* hexagonal Y$_2$AgAuO$_4$ (P$\bar{6}$m2): r²SCAN + spin-orbit coupling valence-band spin splitting Δ$_v$ 0.00 meV, SOC-induced conduction-band spin splitting 0.00 meV
* monoclinic Sc$_2$Zr$_2$N$_3$ (C2/m): r2SCAN N(E$_F$) 0.33 per eV per atom
* Ba3AlO (Pm-3m): r²SCAN+rVV10 calculated band gap E$_g$ 0.00 eV
* monoclinic K$_2$NaPuCl$_6$ (P2$_1$/c): HSE06 calculated minimum direct energy gap 3.76 eV
* trigonal Ti$_3$VIn$_2$N$_2$ (P3m1): r2SCAN average net Bader charge per Ti atom 1.41 e, average net Bader charge per V atom 1.15 e, average net Bader charge per In atom -0.80 e, average net Bader charge per N atom -1.90 e
* MnNbOF5·4H2O (P21): r²SCAN+U+rVV10 shifted to the HSE06 gap long-wavelength refractive index 1.56, electronic contribution to the dielectric constant 2.42, index of refraction n for 589 nm light 1.57, static electronic birefringence 0.124, birefringence at a wavelength of 589 nm 0.139, reciprocal dispersive power 43
* tetragonal Cs$_2$TlCaCl$_5$ (P4/mmm): r²SCAN+rVV10 minimum calcium–chlorine bond distance d$_{min}$ 2.61 Å, minimum thallium–chlorine bond distance d$_{min}$ 3.11 Å, minimum cesium–chlorine bond distance d$_{min}$ 3.34 Å
* rhombohedral Ga$_2$Hf$_5$N$_3$ (R$\bar{3}$m): r2SCAN L* 81, a* value -3, b* coordinate in CIELAB colour space 2, CIE 1976 a,b chroma 4
* orthorhombic Fr$_2$PdBi$_2$ (Cmcm): r²SCAN+rVV10 E$_{hull}$ 0.0 meV per atom, mass density 7.74 g cm⁻³, formation enthalpy with spin-orbit coupling -0.465 eV atom⁻¹
* monoclinic CuBrCl (Cm): r²SCAN+rVV10 CBM effective mass 5.50 m_e
* orthorhombic BaCa$_4$ (Immm): r2SCAN mean atomic volume 48.1 Å³/atom
* monoclinic Au$_7$In$_2$SnBi$_2$ (C2/m): r2SCAN 400–700 nm absorption cross section per volume of a sphere in water in the small-particle limit 15 μm²/μm³, 700–1350 nm absorption cross section per volume of a sphere in water in the small-particle limit 2.5 μm²/μm³
* La10Si8N3 (P-62m): r2SCAN elastic stiffness C11 116 GPa, elastic stiffness C12 29.3 GPa, elastic stiffness C13 52.0 GPa, elastic stiffness C33 142 GPa, elastic stiffness C44 53.9 GPa
* tetragonal CaIr$_2$Ge$_2$ (I4/mmm): r2SCAN elastic stiffness C11 253 GPa, elastic stiffness C12 95.7 GPa, elastic stiffness C13 74.9 GPa, elastic stiffness C33 196 GPa, elastic stiffness C44 63.2 GPa, elastic stiffness C66 104 GPa
* Cs3NaNp3S8 (R-3m): r²SCAN+rVV10 Cs 5p PDOS per atom integrated over occupied states 6.0, Cs 5p-band center vs. VBM (occupied states) -8.44 eV, Np 6d PDOS per atom integrated over occupied states 2.3, Np 5f PDOS per atom integrated over occupied states 3.9, Np 5f-band center vs. VBM (occupied states) -0.74 eV, S 3p PDOS per atom integrated over occupied states 4.7
* monoclinic Sr$_2$GdOsO$_6$ (C2/m): r2SCAN maximum sphere-projected spin moment 6.82 μ_B